| Compound | Symmetry | System | Functional | Remark | Result |
|---|---|---|---|---|---|
| ZrAu2Ga | Fm-3m | (110) surface, 9.3 Å film | r²SCAN | - | surface energy 1.1 J/m2 |
| WPt5Zn4 (110) surface | P4/mmm | thickness t = 3.9 Å | r2SCAN+rVV10 | - | work function 4.9 eV |
| SrCu3Si2 (10-10) surface | P63/mmc | thickness t = 10.4 Å | vdW-DF-cx | - | density of states within about 0.2 eV of the Fermi level 0.341 states/eV per atom |
| CaYS2 (11-20) surface | P63/mmc | thickness t = 3.9 Å | r²SCAN | - | mean distance to the nearest neighbour 2.639 Å; distance between the film's outermost nuclei 1.981 Å; shortest distance between two atoms 2.609 Å |
| Nb2W2S5Se3 | Cm | neutral S vacancy defect (Vac_S) (site 5 of 5), periodic cell with 24 atoms | GFN1-xTB (tight binding) | doubtful: it relaxed to a cell whose proportions differ from the given one's by over 8% | density of states within about 0.4 eV of the Fermi level 0.529 states/eV per atom |
| AuHS | Aem2 | two-dimensional (2D) nanosheet, 2-layer slab | HSE12 | - | ionization energy 5.5 eV |
| CaRhSi | P4/nmm | (100) surface, 10.2 Å film | HISS | - | work function 3.5 eV |
| Y2NiAl8 | P4/mmm | - | r²SCAN | - | lattice constant a 4.220 Å; lattice constant c 11.04 Å |
| kesterite Cu2ZnGeS4 | I-4 | Na substitutional on Cu (Na_Cu) (site 1 of 2), 1 of 10 replaced | LDA | doubtful: it includes the strain energy of another functional's geometry | substitution energy -0.7 eV |
| SrRh4Si3 | P4/mmm | - | GGA-PBEsol | - | density of states within about 0.4 eV of the Fermi level 0.374 states/eV per atom |
| Ir3Zn7 | C2/m | - | GGA-PBEsol | - | lowest optical phonon at the zone centre (negative if imaginary) 48.31 cm⁻¹ |
| Mn2Fe3Co2 (110) surface | C2/m | thickness t = 11.4 Å | HSE | - | net moment 3.0 μB/atom |
| InGa3N2Sb2 (010) surface | Cm | thickness t = 3.8 Å | GGA-PBEsol | - | surface energy 0.3 J/m2 |
| KCu3Se2 | C2/m | neutral Se vacancy defect (Vac_Se) (4-fold site), periodic cell with 36 atoms | HSE | - | calculated widest gap near the Fermi level 1.544 eV; calculated gap between filled and empty levels 1.544 eV |
| Ba2ZnSi2O7 | C2/c | Rb substitutional on Ba (Rb_Ba), 12.5% Rb-doped | mBEEF | - | net spin moment of the cell 0.999 μB; largest spin moment on one atom 0.113 μB |
| CdZn3Se3Te (11-20) surface | P3m1 | thickness t = 6.2 Å | r²SCAN | - | surface energy 0.3 J/m2 |
| Au2Ga2Sn | P63/mmc | - | OFR2 | - | energy of formation -0.2 eV/atom |
| CaCo2SiP | I4mm | - | r2SCAN+rVV10 | - | density of states within about 0.4 eV of the Fermi level 0.548 states/eV per atom |
| VSn2 (0001) surface | P6422 | thickness t = 9.7 Å | r²SCAN | - | calculated band gap 0.0 eV |
| CaPtZn2 | R3m | - | r²SCAN | - | lattice constant a 4.370 Å; lattice constant c 15.04 Å; density 7.328 g/cm³; mean distance to the nearest neighbour 2.649 Å; shortest distance between two atoms 2.523 Å |
| MgCuAs | P3m1 | (11-20) surface, 6.2 Å film | HSE | doubtful: it includes the strain energy of another functional's geometry | surface energy 0.6 J/m2 |
| LiMnF4 (010) surface | P21/c | thickness t = 11.6 Å | GGA-PBEsol | - | electron affinity 5.6 eV |
| Rh7Pd | Fm-3m | Li substitutional on Pd (Li_Pd), 1 of 4 replaced | GGA-PBEsol | - | density of states within about 0.4 eV of the Fermi level 1.422 states/eV per atom |
| LiAgCl2 | P-4m2 | - | r2SCAN0 | - | calculated widest gap near the Fermi level 5.066 eV; calculated gap between filled and empty levels 5.066 eV |
| TaNb2Co9 | - | (0001)-oriented film, around 12 Å in thickness, indices relative to the ordered structure's axes | GGA-PBEsol | - | net moment 0.5 μB/atom |
| Hg2Zn2SeTe3 (11-20) surface | P3m1 | thickness t = 10.9 Å | r²SCAN | - | mean distance to the nearest neighbour 2.626 Å; distance between the film's outermost nuclei 9.704 Å; shortest distance between two atoms 2.565 Å |
| In3Ga2P4Sb (11-20) surface | R3m | thickness t = 6.2 Å | r²SCAN | - | ionization energy 5.3 eV |
| InAl5N4P2 | Cm | neutral interstitial O atom (O_i), periodic cell with 36 atoms | TASK | - | density of states within about 0.4 eV of the Fermi level 0.073 states/eV per atom |
| CaMgIn | P31m | neutral interstitial Ar atom (Ar_i), 27-atom supercell, elemental reference states | BLYP | doubtful: it includes the strain energy of another functional's geometry | defect formation energy 3.8 eV |
| CoAl6Si2 | P-62m | - | PBEsol+DMFT | - | largest lasting moment of a d shell in the paramagnet 0.033 μB; largest instantaneous moment of a d shell 1.300 μB |
| KRb3Cl8F4 | I4/mmm | - | HSE | - | calculated band gap 4.3 eV |
| CoAg4Al3 | R3m | neutral Co vacancy defect (Vac_Co), 32-atom supercell, elemental reference states | GGA-PBEsol | - | defect formation energy 1.4 eV |